Formula, Space group, Method, Result
ScAgI4, "P2/m, no. 10", r2SCAN+rVV10, Ag-site Vzz 3.91 ×10²¹ V/m²; Ag quadrupolar asymmetry parameter ηQ 0.22; Sc-site Vzz -1.73 ×10²¹ V/m²; Sc quadrupolar asymmetry parameter ηQ 0.02; magnitude of e²qQ/h at the Sc site 9.22 MHz; maximum scandium nuclear quadrupole resonance (NQR) frequency 1.98 MHz
Pt6Mg5Sc, "Cmmm, no. 65", r2SCAN, Sc-site Vzz -1.99 ×10²¹ V/m²; Sc quadrupolar asymmetry parameter ηQ 0.31; magnitude of e²qQ/h at the Sc site 10.6 MHz; maximum scandium nuclear quadrupole resonance (NQR) frequency 2.25 MHz
C2H5NO, "R3c, no. 161", r2SCAN+rVV10, O-site Vzz -13.2 ×10²¹ V/m²; O quadrupolar asymmetry parameter ηQ 0.57; magnitude of e²qQ/h at the O site 8.16 MHz; maximum oxygen nuclear quadrupole resonance (NQR) frequency 2.32 MHz; N-site Vzz -5.43 ×10²¹ V/m²; N quadrupolar asymmetry parameter ηQ 0.40
MnCuCs2I6, "I4/mmm, no. 139", r2SCAN+U+rVV10, Cs-site Vzz 0.50 ×10²¹ V/m²; Cs quadrupolar asymmetry parameter ηQ 0.00; magnitude of e²qQ/h at the Cs site 0.041 MHz; maximum cesium nuclear quadrupole resonance (NQR) frequency 0.009 MHz; Cu-site Vzz -4.99 ×10²¹ V/m²; Cu quadrupolar asymmetry parameter ηQ 0.01